Calculated properties

Task: estimate the HSE06 hybrid DFT result for Sn5Si [Cmc21].
Answer: ΔH_mix from the Cmcm end members Si and Sn 68.31 meV per atom